Calculated properties

r2SCAN run on (110) GaAl2N3 surface (Cmc21, orthorhombic) finished: surface energy σ = 2.25 J m-2
r2SCAN run on Mn3Si (I4/mmm), (100) surface finished: surface energy σ = 2.10 J m-2
r²SCAN+rVV10 run on (110) CuInSiTe4 surface (I-4, tetragonal) finished: surface energy σ = 0.51 J m-2
r²SCAN+U run on (310) tetragonal STO surface (I4/mcm, tetragonal) finished: surface energy σ = 1.25 J m-2
r²SCAN+rVV10 run on (01-18) ZnGaSbTe surface (R3m, rhombohedral) finished: surface energy σ = 0.56 J m-2
r2SCAN run on SmGd3Al4O12 (Pm), (001) surface finished: surface energy σ = 1.73 J m-2
r2SCAN run on (101) Pd5AlSb surface (P4/mmm, tetragonal) finished: surface energy σ = 1.37 J m-2
r²SCAN+rVV10 run on (105) KLiZnS2 surface (I-4m2, tetragonal) finished: surface energy σ = 0.53 J m-2
r²SCAN+rVV10 run on (112) Na3Ag4Sb4 surface (Immm, orthorhombic) finished: surface energy σ = 0.66 J m-2
r2SCAN run on (210) FeB-type manganese monoboride surface (Pnma, orthorhombic) finished: surface energy σ = 2.48 J m-2
r2SCAN run on (001) LaInO surface (P4/nmm, tetragonal) finished: surface energy σ = 0.91 J m-2
r2SCAN run on (110) Ca3ZnO surface (Pm-3m, cubic) finished: surface energy σ = 0.73 J m-2